| crystal | symmetry | case | functional | remark | ²⁹Si Fermi contact term [MHz] | ²⁹Si dipolar hyperfine coupling T (A∥ = a_iso + 2T) [MHz] |
|---|---|---|---|---|---|---|
| diamond cubic Si | Fd-3m | C_Si-Sb_Si associate, charge 0, spin 1/2, about C3v symmetry, nucleus: Si with 3 Si at 2.34 Å and 1 Sb at 2.57 Å, 4.32 Å from the atom with the most spin, mean of 3 alike | r2SCAN on HSE06 geometries | the isotropic part lacks core polarization | -11.0 | -3.85 |